First-principles data

Bi$_2$Pd$_3$Se$_6$ (I$\bar{4}$3m, #217) / DFT-HSE06 / formation energy: -0.37 eV per atom
NaAgZn$_4$Sc$_2$O$_8$ (P$\bar{3}$m1, #164) / DFT-r2SCAN / formation energy: -2.22 eV per atom
CaGeTe$_2$ (R$\bar{3}$m, #166) / r2SCAN's bands fitted to HSE06's (with spin-orbit coupling) / band gap of the bands used, in HSE06 with spin-orbit coupling, negative for an overlap: 1.85 eV
Mo$_8$BS$_{16}$Cl$_3$ (R32, #155) / r2SCAN+rVV10 / shear modulus: 24 GPa / Young's modulus: 61 GPa
MgAl$_2$SiP$_4$ (P$\bar{4}$2m, #111) / r2SCAN+rVV10 / magnetic moment: 0.00 μB per atom
W2HCl5 (Cm) / r2SCAN+U+rVV10 / magnetic moment: 0.00 μB per atom
W$_2$Si$_3$O$_{12}$ (P2$_1$3, #198) / DFT-r2SCAN / magnetic moment: 0.00 μB per atom
NaBeB$_3$O$_6$ (Pna2$_1$, #33) / DFT-r2SCAN / electronic permittivity by r2SCAN: 2.33
Ru3AlB2 (Pmm2) / DFT-r2SCAN / formation energy: -0.44 eV per atom
K$_2$SnNb$_3$O$_8$F (Cm, #8) / DFT-r2SCAN / formation energy: -2.58 eV per atom
KNaSnSi$_3$As$_6$ (P$\bar{1}$, #2) / DFT-r2SCAN / density: 3.83 g/cm³ / energy above competing phases: 8 meV/atom / cohesive energy: 3.34 eV/atom
CrB2 (P63/mmc) / DFT-r2SCAN / formation energy: -0.34 eV per atom; vs observed: CrB2 (C32, hexagonal, P6/mmm): formation enthalpy -31 kcal/mol
LaNbO$_4$ (C2/c, #15), temperature: 600 / Boltzmann equation in PET-MAD, on a structure that the potential relaxed and DFT didn't / mean lattice thermal conductivity at 600 K by the Boltzmann equation in a learned potential: 1.89 W/(m K) / lattice thermal conductivity in its best direction at 600 K by the Boltzmann equation in a learned potential: 2.20 W/(m K) / lattice thermal conductivity in its worst direction at 600 K by the Boltzmann equation in a learned potential: 1.51 W/(m K) / ratio of the best direction's lattice thermal conductivity to the worst's at 600 K by the Boltzmann equation in a learned potential: 1.46 / mean lattice thermal conductivity with one isotope of each element at 600 K by the Boltzmann equation in a learned potential: 1.89 W/(m K) / mean width of the phonons, as a share of their frequency, at 600 K by the Boltzmann equation in a learned potential: 6.94 %
TaNb$_2$TeIBr$_3$Cl$_3$ (Cm, #8) / r2SCAN+rVV10 / density: 5.42 g/cm³ / energy above competing phases: 32 meV/atom / cohesive energy: 4.27 eV/atom
AgScSe$_2$ (P3m1, #156) / DFT-r2SCAN / formation energy: -1.26 eV per atom
Cu$_2$Ta$_3$NbO$_{11}$ (Cc, #9), temperature: 300 / Boltzmann equation in r2SCAN / mean lattice thermal conductivity at 300 K by the Boltzmann equation in r2SCAN: 2.12 W/(m K) / mean width of the phonons, as a share of their frequency, at 300 K by the Boltzmann equation in r2SCAN: 3.13 % / share of the lattice thermal conductivity that is tunnelling between modes at 300 K by the Boltzmann equation in r2SCAN: 33.24 %
tetragonal PtS, temperature: 300 / Boltzmann equation in r2SCAN / mean lattice thermal conductivity in r2SCAN at 300 K: 74.9 W/(m K) / lattice thermal conductivity in its worst direction at 300 K by the Boltzmann equation in r2SCAN: 73.17 W/(m K) / ratio of the best direction's lattice thermal conductivity to the worst's at 300 K by the Boltzmann equation in r2SCAN: 1.04 / mean width of the phonons, as a share of their frequency, at 300 K by the Boltzmann equation in r2SCAN: 0.21 % / share of the lattice thermal conductivity that is tunnelling between modes at 300 K by the Boltzmann equation in r2SCAN: 0.09 %
HgCd$_3$GeTe$_6$ (Cc, #9), temperature: 300 / DFT-PBEsol / lattice thermal conductivity along c at 300 K by the Boltzmann equation in PBEsol: 0.34 W/(m K)
LaMg$_2$TaN$_4$ (P3$_1$21, #152) / DFT-r2SCAN / shear modulus: 61 GPa / Young's modulus: 154 GPa
Sc$_2$NS (10$\bar{1}$1) (P6$_3$/mmc, #194) / DFT-r2SCAN / surface energy: 1.43 J/m²
Ag2ZnO2 (P41212) / DFT-r2SCAN / formation energy: -0.73 eV per atom
LiIn2S4 (Fd-3m), (311) surface / r2SCAN+rVV10 / surface energy: 0.28 J/m²
CsPrGaPS$_2$ (Cmcm, #63) / r2SCAN+rVV10 (remark: 4f moments left out) / magnetic moment: 0.00 μB per atom
delafossite CuCoO$_2$ (R$\bar{3}$m, #166), temperature: 600, bands: hse06, doping: 21 / Boltzmann transport with scattering in proportion to the density of states (r2SCAN's bands fitted to HSE06's, with spin-orbit coupling) / Seebeck coefficient with 10²¹ electrons per cm³ at 600 K, with scattering in proportion to the density of states: -97 μV/K / Seebeck coefficient with 10²¹ holes per cm³ at 600 K, with scattering in proportion to the density of states: 342 μV/K
HgIn$_2$Se$_2$ (P$\bar{6}$m2, #187) / r2SCAN with independent particles and HSE06's gap, at long wavelengths / long-wave birefringence by independent particles: 0.271 / long-wave refractive index by independent particles: 2.77
CuNi$_3$O$_4$ (I4/mcm, #140) / r2SCANh / formation energy: -1.28 eV per atom
Rh$_3$Sn$_2$Bi (P6/mmm, #191) / DFT-r2SCAN / volume: 19.9 Å³ per atom
Li3Nb2N4 (R-3m), (0001) surface / DFT-r2SCAN / work function: 2.62 eV
Ti$_3$N$_2$Cl$_2$ (R$\bar{3}$m, #166) / DFT-r2SCAN / bulk modulus: 52 GPa
Nb$_2$Ge (Pmmn, #59) / DFT-r2SCAN / shear modulus: 66 GPa / Young's modulus: 177 GPa
TlIn$_2$P$_3$S$_{12}$ (C2, #5) / r2SCAN+rVV10 / density: 3.47 g/cm³ / energy above competing phases: 28 meV/atom / cohesive energy: 3.48 eV/atom
w-BN (P6$_3$mc, #186) / HSEsol / formation energy: -1.40 eV per atom; vs observed: formation enthalpy -262 kJ/mol (w-BN (wurtzitic), 298 K, derived from measured w-BN to h-BN transformation enthalpy, differential scanning calorimetry)